compound & space group & system & experiment & functional & calculated direct band gap [eV] \\
\hline
(100)-oriented K$_{3}$OBr surface & P4/mbm & 10.9 Å film & - & PBEsol & 0.720 \\
NbOBr2 & C2 & sheet, 1 layer & - & mTASK & 1.781 \\
(100)-oriented BaCaZnBi$_{2}$ surface & Cmc2$_{1}$ & 9.5 Å film & - & r2SCAN & 0.718 \\
HfTiS4 & P21 & (100) surface, 5.8 Å film & - & r2SCAN & 0.382 \\
NbPo$_{2}$H & R3m & - & - & HSE06+D3 & 1.640 \\
AgGaP2S6 & C2 & - & - & LDA & 1.156 \\
P & P-3m1 & sheet, 2 layers & P (black phosphorus, Cmce): band gap = 2.05 eV (monolayer, electronic (quasiparticle) gap, approximate) & HSE06+D3(BJ) & 2.566 \\
NaCdPS4 & I-4 & (100) surface, 12.8 Å film & - & HSE06 & 3.655 \\
(010)-oriented BeHgZnTe$_{3}$ surface & Imm2 & 8.5 Å film & - & LDA & 1.199 \\
(100)-oriented K$_{2}$NaNbO$_{4}$ surface & I$\bar{4}$ & 5.7 Å film & - & r2SCAN & 4.408 \\
(100)-oriented SrAl$_{2}$TiO$_{6}$ surface & C2/c & 7.8 Å film & - & HSE06 & 6.147 \\
(100)-oriented Zn$_{6}$S$_{5}$Se surface & C2 & 5.7 Å film & - & HSE06 & 3.341 \\
As2Se3 & P-3m1 & sheet, 1 layer & bulk As2Se3 (phase not stated): smallest direct gap = 2.2 eV (single crystal, optical absorption and photoconduction) & GW (G₀W₀@r2SCAN) & 1.604 \\
NaBeP & P4/nmm & - & - & r2SCAN & 2.008 \\
Ca$_{4}$N$_{2}$ClI & R$\bar{3}$m & - & - & HSE06 & 3.529 \\
HgTeCl & P$\bar{1}$ & sheet, 2 layers & - & r2SCAN+D3(BJ) & 1.280 \\